r²SCAN gives the (110) facet of body-centred cubic W with 15.8 O atoms per 100 Å² placed on it at random and then annealed (sample-averaged (N = 2), 114 Å² surface area per cell) an avg. W-O bond length, deposit–substrate of 2.06 angstrom.